Task: estimate the HSE06 on r2SCAN geometries result for an O atom (neighbours Ga at 1.90 Å (which has 4 O), Zn at 1.95 Å (4 O), In at 2.18 Å (5 O), In at 2.36 Å (6 O); 2.63 Å from the defect) at an O vacancy (charge 0; the missing O was bonded to 1 In, 1 Ga and 2 Zn; nearest metals Ga at 1.5 Å, Zn at 1.5 Å, In at 2.2 Å, Zn at 2.5 Å and Zn at 3.6 Å) in a-InGaZnO$_4$ cooled at a rate of 3 × 10¹² K/s (remark: such values missed their lab check; a learned potential made the glass; the sign means little, as η is near 1).
Answer: ¹⁷O C_Q 2.97 MHz and quadrupole asymmetry parameter η 0.91